Th3P4-type Hf3N4, Lu dopant on a Hf site (LuHf), substituted fraction x = 1/24 by DFT-HSE06 (remark: doubtful: it includes the strain energy of another functional's geometry) → substitution energy 2.10 eV
Ga3Co6Fe(010) surface in P21/m, t_film = 6.0 Å by DFT-HSE06 → density of states within about 0.2 eV of the Fermi energy 0.174 states/eV per atom, DOS spin polarization near EF 52.08 %, largest on-site spin moment 3.367 Bohr magnetons
Ga5N4P in R3m by DFT-r2SCAN → lattice parameter along the a axis 3.300 angstrom, c-axis length 41.09 angstrom
AgPt4La in F-43m by DFT-PBEsol → density of states within about 0.4 eV of the Fermi energy 0.572 states/eV per atom
Ni2YMgSi2(10-10) surface in P-3m1, t_film = 17.4 Å by MACE-MPA-0 (machine-learned potential) → E_surf 1.84 J m⁻²
MnCrMg6O8 in P4/mmm, neutral interstitial O (O_{i}), 32-atom simulation cell, with respect to the elemental phases by DFT-HSE06 (remark: doubtful: it includes the strain energy of another functional's geometry) → defect formation enthalpy ΔHf 1.74 eV
CaPd3S4 in Pm-3n, neutral Pd vacancy, 32-atom cell, from the pure elements by MACE-MPA-0 (machine-learned potential) → defect formation enthalpy ΔHf 1.55 eV
V6Ga2CN in C2/m by SevenNet-l3i5 (machine-learned potential) → VRH shear modulus G 66.43 GPa, Young's modulus E in the Hill approximation 177.6 GPa, frequency of the highest optical mode at Γ in the computed cell 672.2 cm⁻¹, V3GaC–V3GaN mixing energy (Cmcm endmembers as reference) -3.078 meV per atom, Poisson's ratio from the Hill-averaged bulk and shear moduli 0.337, aggregate compressional wave velocity VP 6.460 km s⁻¹